Calculated properties

At the r²SCAN level, Y2Sc2C (P-3m1) shows a net magnetization of 0.0 μ_B/atom. According to r2SCAN+U, tetragonal NiInTeO6 (P4_2nm) has a net magnetization of 0.0 μ_B/atom. At the r2SCAN+U level, monoclinic Ba2CuTi2F14 (barium copper titanium fluoride) (C2/c) shows a net magnetization of 0.1 μ_B/atom. At the r²SCAN level, Hf3Co8Zn (R3m) shows a net magnetization of 0.8 μ_B/atom. At the r²SCAN level, orthorhombic intermetallic Zr2Mn3Fe (Ama2) shows a net magnetization of 0.0 μ_B/atom. At the r²SCAN level, orthorhombic Ba4InReO8 (barium indium rhenium oxide) (Cmmm) shows a net magnetization of 0.0 μ_B/atom. According to r2SCAN+rVV10, Os2O3F7 (P21/c) has a net magnetization of 0.1 μ_B/atom. At the r²SCAN level, trigonal NiGaIO6 (P-31c) shows a net magnetization of 0.0 μ_B/atom.